HSE06 run on actinium(III) oxide [No. 164], neutral O vacancy defect (4-fold site), 30-atom simulation cell finished: theoretical widest gap near the Fermi level = 3.287 eV, theoretical gap between filled and empty levels = 1.236 eV
PBEsol run on Y3Cu2Al [No. 123] finished: density of states within about 0.2 eV of the Fermi level = 0.609 states/eV per atom, shear modulus (Hill average) = 35.75 GPa, Young's modulus (Hill average) = 92.32 GPa, elastic constant C11 = 107.6 GPa, elastic constant C12 = 54.95 GPa, elastic constant C13 = 57.62 GPa
r2SCAN+D3(BJ)-ATM run on Ga7As5Sb2 [P1], neutral O interstitial, 28-atom cell, from the pure elements finished: formation energy = -1.11 eV
r2SCAN+D3(BJ)-ATM run on thortveitite-type scandium pyrogermanate, As substitutional on Ge, on 1 of 8 sublattice sites finished: theoretical widest gap near the Fermi level = 2.912 eV, theoretical gap between filled and empty levels = 0.835 eV
LDA run on ordered Hf2BiAs0.5P0.5 [No. 164], neutral native P interstitial, 32-site supercell, all Δμ = 0 relative to the elemental phases (remark: doubtful: it includes the strain energy of another functional's geometry) finished: formation energy = 2.10 eV
r2SCAN run on AgCu4AuSn2 [No. 38], neutral Sn-on-Cu antisite (site 1 of 2), 32-atom simulation cell finished: mean outward shift of the defect site's first shell of neighbours = 0.092 Å, largest shift of a host atom = 0.285 Å
r2SCAN run on Li2AgPSe4 [No. 121] finished: formation energy = -0.66 eV/atom
r2SCAN run on BaGaTaO5 [No. 15], Pb substitutional on Ga, on 1 of 4 sublattice sites finished: lattice constant a = 7.131 Å, lattice constant b = 9.602 Å, lattice constant c = 7.643 Å, mean distance from the doped site to its 4 nearest neighbours = 2.177 Å, change in volume per atom = 3.598 %
HSE06 run on BaCaPdAg [No. 5] finished: volume = 29.9 Å³/atom
PBEsol run on MnRh3Al4 [No. 123] finished: lattice constant a = 2.947 Å, lattice constant c = 11.91 Å, density = 7.574 g/cm³, mean distance to the nearest neighbour = 2.550 Å, mean distance from Rh to its 8 nearest neighbours = 2.570 Å
HSE06 run on D019 WCo3 finished: density of states within about 0.4 eV of the Fermi level = 0.355 states/eV per atom, spin polarisation near the Fermi level = 12.51 %, largest spin moment on one atom = 1.190 μB
HISS run on orthorhombic silver indium diselenide, (100) surface plane, 7.3 Å thick film finished: electron affinity = 4.29 eV
r2SCAN run on BiSbOS2 [No. 36] finished: formation energy = -0.65 eV/atom
r2SCAN run on Ti3AgCu4 [No. 25], neutral Ti vacancy defect (next to 8 Cu and 4 Ti), 32-site supercell, all Δμ = 0 relative to the elemental phases finished: formation energy = 1.78 eV
TASK run on Hf6CN5 [No. 65], (010) surface plane, 13.6 Å thick film finished: work function = 1.07 eV
MACE-MPA-0 (machine-learned potential) run on Ti5TaCo4 [P4/mmm] (remark: without LO-TO splitting) finished: highest zone-center phonon = 298 cm-1
PBEsol run on RhSn2 [No. 140], Sc substitutional on Sn, on 1 of 16 sublattice sites finished: substitution energy = -1.22 eV
r2SCAN run on AuCu2 [No. 194], neutral C interstitial defect, 36-atom host supercell, Cu-rich regime finished: formation energy = 3.25 eV
PET-OMAD-S (machine-learned potential) run on Ca5Pd2 [No. 15], (001) surface plane, 7.6 Å thick film finished: surface energy = 0.69 J/m2
MACE-MPA-0 (machine-learned potential) run on ThCuAsO [No. 129] finished: bulk modulus = 129 GPa
rMS-RPBEl run on CoAl6Si2 [No. 157], In substitutional on Si, on 1 of 12 sublattice sites (remark: doubtful: it includes the strain energy of another functional's geometry) finished: substitution energy = 0.75 eV
PBEsol run on Ca2BiF [P21/c], (001) surface, 3.4 Å film finished: surface energy = 0.48 J/m2
r2SCAN run on Sn2Zr3Se8 [No. 12], (110) surface plane, 6.7 Å thick film finished: electron affinity = 4.38 eV
HSE06 run on TaW4Ir5 [P4/mmm] finished: theoretical band gap = 0.00 eV